Simulation summary

HSE06+D3 gives HfZrTiS3Se3 (Cm) an enthalpy of mixing ΔH_mix from the Cm end members HfZr₂S₃Se₃ and HfTi₂S₃Se₃ of 8.108 meV/atom.